First-principles data

Formula & Case & Method & Remark & Result \\
\hline
Ti substituting for Sc at the Σ11 (113)[1-10] symmetric tilt grain boundary in L12 Al3Sc & substituting for Sc 2.6 Å from the boundary plane, one solute atom per 1.11 nm² & r²SCAN & not checked against measurements & segregation energy relative to a substitutional site in bulk Al$_{3}$Sc (negative = favorable segregation) -0.11 eV \\
Si substituting for Al at the coincidence interface of Al3Sc(111) with Ru(0001) & one solute atom per 0.87 nm², matched at 3:13 surface cells, rotated by 16.1°, Ru strained by 2.7% and 2.7% & PBEsol & not checked against measurements; an idealized interface, with no sites tried inside the Ru & E$_{seg}$,min (from a substitutional site in bulk Al$_{3}$Sc, negative if bound) -0.34 eV \\
S at the Sc site in the (111)-oriented Al$_{3}$Sc/TiN coincidence-lattice interface with N-terminated TiN & area per solute 0.87 nm², supercell with 1:4 surface cells, rotation angle 0°, in-plane strains in TiN of -3.4% and -3.4% & RPBE & not checked against measurements; an idealized interface, with no sites tried inside the TiN & E$_{seg}$,min (from a substitutional site in bulk Al$_{3}$Sc, negative if bound) -0.85 eV \\
Mn substituting for Sc at the coincidence interface of Al3Sc(111) with O-terminated α-quartz SiO2(0001) & substituting on the most compressed Sc site, one solute atom per 0.87 nm², matched at 3:4 surface cells, rotated by 30°, SiO2 strained by 1.7% and 1.7% & r²SCAN & not checked against measurements; an idealized interface, with no sites tried inside the SiO2; the partner has distorted; a lower structure may exist; the solute relaxes over 1 Å off that site & segregation energy relative to a substitutional site in bulk Al$_{3}$Sc (negative = favorable segregation) -0.05 eV \\